Computed values

Crystal, Space group, Functional, Remark, Energy of mixing from PtGe and PdGe in the Pnma structure [meV/atom]
monoclinic palladium platinum germanide (PdPt3Ge4), "Pm, No. 6", GGA-PBE, doubtful: it includes the strain energy of another functional's geometry, -8.199